{"compound": "Y8Ge3PS4", "space_group": "R-3m, rhombohedral", "system": "P_{i}^0, 32-atom cell, from the pure elements", "method": "DFT (LDA)", "remark": "doubtful: it includes the strain energy of another functional's geometry", "formation energy E_f [eV]": 0.25}
{"compound": "Sc3HfSn2C2", "space_group": "P3m1, trigonal", "system": "V_{Sc}^0 (site 3 of 3), 32-atom cell", "method": "r2SCAN+SOC", "density of electronic states g(E) within roughly 0.4 eV on either side of the Fermi level [states/eV per atom]": 0.351}